Crystal, Case, Theory, Remark, Result
reaction Ni(Cp)* → Ni* + (Cp)* on Al/Ni-terminated NiAl(110) precovered with 2.1 I per nm², lateral cell area: 0.94 nm², r2SCAN+rVV10//rev-vdW-DF2, this method puts whole depositions too far uphill, reaction energy for separately adsorbed reactants and products 1.09 eV
C15 ScIr2, r2SCAN-optimized geometry, PBEsol + Boltzmann transport with a constant mean free path, the same calculation in r2SCAN missed its lab check; the lattice has imaginary phonons at 295 K in one or more functionals; the mean Hall coefficient's sign depends on the scattering that is assumed, "ordinary R_H (295 K, B → 0) 5.20 ×10⁻¹⁰ m³/C"